DFT results

Q: What does rev-vdW-DF2//r²SCAN+rVV10 give for the etch step (*N)2(*NH)SiF + HF(g) + NH3(g) → (*N)(*NH)SiF2 + *NH + NH3(g) (HF breaking the Si-N back bond (to *N), with NH3 as the proton's relay) on amorphous Si3N4 with surface concentrations [F] = 4.3 nm⁻² and [NH] = 4.3 nm⁻² (at the Si that starts bonded to F at 1.59, N at 1.69, N at 1.80 and N at 1.84 Å, whose 1.84 Å bond breaks, 1.16 nm² cell) (remark: not checked against measurements; one patch of a glass that a learned potential made; one site of one small amorphous model; the surface is metastable, as it has a lower form)?
A: The co-adsorption energy of the two reactant molecules (negative if bound) is -1.39 eV.

Q: What does rev-vdW-DF2//r²SCAN+rVV10 give for the etch step (*O)3Si(OH) + HCl(g) + H2O(g) → (*O)3SiCl + H2O(g) + H2O(g) (HCl replacing OH, with H2O as the proton's relay) on hydroxylated α-cristobalite SiO2(101) with 4.9 single silanols per nm² (1.63 nm² cell) (remark: not checked against measurements; a proton is already shared or passed in the adsorbed state)?
A: The co-adsorption energy of both molecules before reaction (negative if bound) is -1.28 eV.

Task: estimate the HSE06-D3(BJ)//r²SCAN+rVV10 with a ωB97M-V cluster correction result for the etch step (*Ge)GeH3 + HF(g) + H2O(g) → *GeH + GeH3F(g) + H2O(g) (HF breaking the last Ge-Ge back bond, with H2O as the proton's relay) on Ge(111), with one H on each top Ge atom (1.25 nm² cell) (remark: not checked against measurements).
Answer: co-adsorption energy of the two reactant molecules (negative if bound) -0.64 eV, reaction energy from separated reactants to separated products 0.16 eV, reaction energy before product desorption (relative to isolated reactants) -0.41 eV and ΔE_des for removal of both gas-phase products 0.56 eV